Simulation summary

Task: estimate the r2SCAN + transition-state theory result for V_O in a-InGaZnO4 (cooling rate 270 K/ps) (remark: a learned potential made the glass; not checked against measurements).
Answer: σ(E_a) of the defect diffusivity across samples, q = +2, T = 100–400 °C 0.26 eV